MoSi2O7 [Pnc2] was studied in r2SCAN+rVV10, where its computed band gap equals 3.23 eV.

CuB2O4 [I-42d] was studied in r2SCAN+U, where its formation energy equals -2.18 eV per atom.

ReIr2 [I4_1/amd] was studied in r²SCAN, where its bulk modulus equals 380 GPa.

Within r²SCAN, the (101) face of NaAlTe2 [I-42d] is found to have a surface energy of 0.32 J/m².

Within r²SCAN, W5Ge4 [P2_1/m] (spin-unpolarized) is found to have a computed band gap of 0.00 eV.

Within r²SCAN, CuFe5N4 [P1] is found to have a net magnetic moment of 0.24 μB per atom.

K2Cu4Fe2S5 [I4/mmm] was studied in GGA-PBEsol, where its density equals 4.67 g/cm³, its energy above competing phases equals 26 meV/atom and its states at Fermi level equals 0.28 per eV per atom.

Mn3FeNi4 [I4/mmm] was studied in r²SCAN, where its net magnetic moment equals 2.26 μB per atom.

FeNiGe [Cmcm] (double counting: fixed, bands: r2scan, kelvin: 600) was studied in r2SCAN+DMFT at 600 K with a fixed double counting, paramagnetic, where its paramagnet's gap by DMFT equals 0.0 eV and its paramagnet's largest lasting local moment along one axis by DMFT equals 1.66 μB.

Ga2O2(SeO3) [P-1] was studied in r2SCAN+rVV10, where its computed least direct gap equals 4.67 eV.

Within r²SCAN, LaMgTiN3 [Pnma] is found to have a net magnetic moment of 0.00 μB per atom.

Within r2SCAN+U, LiCuNi3O8 [R-3m] is found to have a computed least direct gap of 1.27 eV.

The (103) surface of LuCrCoSi2 [P4/nmm] was studied in r²SCAN, where its work function equals 4.13 eV.

Within r2SCAN+rVV10, MgWMo2Se6 [C2/c] is found to have a volume of 20.4 Å³ per atom.

MgScHfTiO6 [R3] was studied in derived from the RPA on formation and cohesion (on r2SCAN's orbitals), where its formation energy per O atom by the RPA equals -5.71 eV.

Within r2SCAN+rVV10, MnGaAlTe4 [P-1] is found to have a formation energy of -0.42 eV per atom.